First-principles data

formula, symmetry, case, method, "net atomic charge of B from Bader analysis, defect charge state 0 [e]"
CuAu-ordered Ga0.5Al0.5As, P-4m2, "B_i, alloy with ordered site occupancies", r²SCAN, -0.58